{"compound": "4H-silicon carbide", "space_group": "P6_3mc, No. 186", "system": "C_i-Al_Si associate, 4H host, defect with charge 0 and Cs point-group symmetry", "method": "RPBE at r2SCAN's lattice", "bond length C-C (at the defect) [Å]": 1.299}
{"compound": "monoclinic ZrO2", "space_group": "P21/c", "system": "C on O's site next to C on O's site, charge -2, at a 4-fold site of O and a 3-fold site of O, C1 symmetry", "method": "HSE06 at r2SCAN's lattice", "bond length C-C (at the defect) [Å]": 1.516}